{"compound": "WSi₂N₄ homobilayer, layers parallel, in the stacking midway between AbBcBbA BcCaCcB and AbBcBbA CaAbAaC", "system": "2 GPa pressure applied perpendicular to the layers, first letter is the lowest site, anion sites in capitals", "method": "optB86b-vdW", "remark": "not checked against measurements", "energy (enthalpy) relative to AbBcBbA BcCaCcB stacking [meV per unit cell]": 19.03, "vertical separation between the closest atomic planes of neighboring layers [Å]": 2.902}